Simulation summary

formula, symmetry, theory, Fermi-level density of states [per eV per atom]
MoPd6Ag, P4/mmm, r²SCAN, 0.55
Ti3V2Ga6, Pmmn, r²SCAN, 0.61
Ba3Zn4Ga4, Immm, r²SCAN, 0.67
ScRuAs, Ima2, r²SCAN, 0.34